Calculated properties

crystal  space group  case  theory  remark  shortest distance from F to the nearest F [Å]  shortest distance from F to the nearest Mo [Å]  shortest distance from Mo to the nearest Mo [Å]
Mo  Im-3m  F randomly substituted for Mo, concentration of 3.0 per 100 host sites  DFT-PBEsol  many defects may have changed form on relaxing  2.18  2.11  2.53